DFT results

DFT (r2SCAN) run on La3Ni2Rh6Pt (R-3m) finished: electrons per atom (filled shells, La 5d) = 2.2, band centre from the Fermi level (filled shells, La 5d) = -2.69 eV, electrons per atom (filled shells, La 4f) = 0.2, band centre from the Fermi level (filled shells, La 4f) = -1.86 eV, electrons per atom (filled shells, Ni 3d) = 8.8, band centre from the Fermi level (filled shells, Ni 3d) = -1.68 eV
DFT (r2SCAN) run on ZnCa₂PN (P2₁/m, monoclinic) finished: gap slope with pressure = -14.2 meV/GPa, theoretical gap slope with log volume = 0.96 eV, theoretical least direct gap slope with log volume = 0.79 eV, hydrostatic bulk modulus = 67.7 GPa
DFT (r2SCAN) run on ZnCa₂Sr (Cmcm, orthorhombic) finished: magnetisation = 0.024 T, spin polarisation at Fermi level = -6 %
DFT (r2SCAN) run on Co8RuS8 (Fm-3m), 99Ru Mössbauer spectrum finished: isomer shift against Ru metal (Ru) = -0.54 mm/s, quadrupole coupling (Ru) = -0.04 mm/s, field gradient Vzz (Ru) = -0.54 ×10²¹ V/m², field gradient's asymmetry (Ru) = 0.46
DFT (r2SCAN) run on ZnBiLiO₄ (Imma, orthorhombic) finished: electrons per atom (filled shells, O 2p) = 5.1, band centre from the valence band top (filled shells, O 2p) = -2.65 eV
DFT (r2SCAN) run on ZnCu₃F₇ (R3m, rhombohedral) finished: nearest neighbours (Zn–F) = 1.86 Å, nearest neighbours (Cu–F) = 1.92 Å
DFT (r2SCAN) run on NiNbSi (Pnma, orthorhombic) finished: resistivity times mean free path along worst axis = 25.4 ×10⁻¹⁶ Ω m²
DFT (r2SCAN) run on InNb₃Ta₂ (P4/mmm, tetragonal) finished: shear modulus = 55.3 GPa, Young's modulus = 149 GPa, Poisson ratio = 0.35, density = 11.3 g/cm³, hydrostatic bulk modulus = 167 GPa, universal anisotropy index = 0.13
DFT (r2SCAN) run on In₂Ba₂Ge (C2/m, monoclinic) finished: electrons per atom (filled shells, Ba 5p) = 6.0, band centre from the Fermi level (filled shells, Ba 5p) = -14.11 eV, electrons per atom (filled shells, In 5s) = 1.4, band centre from the Fermi level (filled shells, In 5s) = -5.37 eV, electrons per atom (filled shells, In 5p) = 2.5, band centre from the Fermi level (filled shells, In 5p) = -1.93 eV
DFT (r2SCAN) run on Al₂Ni₄Y₂Ca (C2/m, monoclinic) finished: interband ε2 (0.5 eV) = 89, interband ε2 (0.75 eV) = 49, interband ε2 (1 eV) = 35, interband ε2 (1.25 eV) = 23, interband ε2 (1.5 eV) = 17, interband ε2 (2 eV) = 15
hybrid DFT (HSE06) run on BiGdI₆ (C2, monoclinic) finished: theoretical least direct gap = 3.63 eV, theoretical band gap with spin-orbit coupling = 2.91 eV
r2SCAN+U run on CrO(PO4) (Pnma) finished: largest spin moment within a sphere = 0.83 μB, best other order less best altermagnet = -7.4 meV per magnetic atom
DFT (r2SCAN) run on Ni₂YSi (P6₃/mmc, hexagonal) finished: colour CIELAB (L*) = 77, colour CIELAB (a*) = -2, colour CIELAB (b*) = 11, colour CIELAB (C*) = 11
r2SCAN+rVV10 run on C₅H₅Ag₂Cl₂NS (P2₁/c, monoclinic) finished: elastic constant (C11) = 29.6 GPa, elastic constant (C12) = 17.3 GPa, elastic constant (C13) = 20.8 GPa, elastic constant (C22) = 31.1 GPa, elastic constant (C23) = 15.6 GPa, elastic constant (C33) = 47.8 GPa
DFT (r2SCAN) run on Rh₃Fe (P6₃/mmc, hexagonal) finished: elastic constant (C11) = 409 GPa, elastic constant (C12) = 164 GPa, elastic constant (C13) = 150 GPa, elastic constant (C33) = 447 GPa, elastic constant (C44) = 78.1 GPa
r2SCAN+U shifted to the HSE06 gap run on KNa2CrF6 (P21/c) finished: refractive index at long wavelengths = 1.41, electronic permittivity = 1.99, refractive index at 589 nm = 1.42, birefringence at long wavelengths = 0.007, birefringence at 589 nm = 0.007, Abbe number = 79